Q: What does r2SCAN give for BaSrCd4 (F-43m)?
A: The cell volume per atom is 29.1 Å³ per atom.

Task: estimate the PBEsol+DMFT result for W substituting for Mn in MnPdO4 (P-1) (1 in every 6 substituted).
Answer: highest long-lived on-site d-electron moment in the paramagnetic (PM) phase 2.966 μ_B and maximum equal-time d-shell moment 3.163 μ_B